At the DFT (PBEsol) level, Ba5SrO6 [C2/m] shows a formation energy from the elements of -2.6 eV per atom.

At the r2SCAN meta-GGA level, V4AlB5 [Amm2] shows a formation energy from the elements of -0.6 eV per atom.